interstitial H in amorphous InGaZnO4 (cooled at 270 K/ps), 168-atom sample no. 8 by DD-PBE0 (remark: a learned potential made the glass; not checked against measurements) -> E_CBM − ε(+1/-1) for the lowest-energy site at each q (hydride only at q = -1) -0.43 eV, +1/-1 transition level depth below the conduction band edge, from the global-minimum site of each charge state 0.09 eV
amorphous ternary oxide containing indium and zinc in a mole ratio of 1 to 2, O atom (bonded to 2 In and 2 Zn; 3.37 Å from the defect) at interstitial H (charge -1; as a hydroxyl; nearest metals Zn at 2.3 Å, Zn at 2.6 Å, Zn at 2.6 Å, Zn at 2.6 Å and Zn at 2.7 Å) by LAK on r2SCAN geometries (remark: such values missed their lab check; a learned potential made the glass; it may ionize in a larger cell; metals trap two of the electrons, and in HSE06 such forms are almost never as stable as charge +1) -> ¹⁷O quadrupolar coupling constant C_Q 1.18 MHz
Ru(EtCp)2 adsorbed on bare InP(110), coverage 0.68 per nm², intact by r2SCAN+rVV10 -> slab deformation energy 0.09 eV, E_def(adsorbate) 0.07 eV, interaction energy between the deformed adsorbate and the deformed surface -1.17 eV, nonlocal correlation contribution to the adsorption energy (dispersion) -0.59 eV
La-doped, O-deficient Pca2_1 Hf0.5Zr0.5O2 with La on 6.25% of cation sites and O vacancies on 1.56% (charge-compensating) plus 1.56% (uncompensated) of the O sites, stress-free, one quasi-random Hf15Zr15La2O62 cell by r2SCAN+rVV10 (remark: the gap is narrow, which makes responses unsure) -> average transverse effective charge Z*_T of La 3.97 e, average transverse effective charge Z*_T of Hf 5.28 e, average transverse effective charge Z*_T of Zr 5.22 e, average transverse effective charge Z*_T of O -2.67 e
gaseous Co(CO)2(NO)(CNMe), name: dicarbonyl(methyl isocyanide)(nitrosyl)cobalt by r2SCAN-D4//ωB97X-D3(BJ) -> vertical ionization energy 7.77 eV
SiH2I2 adspecies on the Si termination of NiSi2(111) by optB88-vdW//rev-vdW-DF2 (remark: the same calculation in rev-vdW-DF2 missed its lab check) -> adsorption energy E_ads (negative = bound) -0.65 eV, formation energy relative to HI(g), SiH4(g) and H2(g) -2.01 eV
product complex of the gas-phase ligand exchange Cu(dmap)2 + AlH3 → CuH(dmap) + AlH2(dmap), doublet; dmap: 1-dimethylamino-2-propoxide by ωB97M-V//ωB97X-D3(BJ) (remark: not checked against measurements) -> relative enthalpy at 298 K (vs. separated reactants) -277.2 kJ mol⁻¹
regular Ga-O bond near the interface of amorphous SiO2 on β-Ga2O3(010), 1.5 Å into the β-Ga2O3 from interface 1, total charge 0, reaction: Ga-O + H2 → Ga-H + H-O by HISS + transition-state theory with a kT/h prefactor (remark: one path at one site in one model; not checked against measurements) -> log10(k_f/s⁻¹) with zero-point energy correction at 125 °C -4.3, log10(k_f/s⁻¹) with zero-point energy correction at 400 °C 3.0, decadic logarithm of the ZPVE-corrected rate constant of the reverse reaction in s⁻¹ at 125 °C 4.7, decadic logarithm of the ZPVE-corrected rate constant of the reverse reaction in s⁻¹ at 400 °C 8.3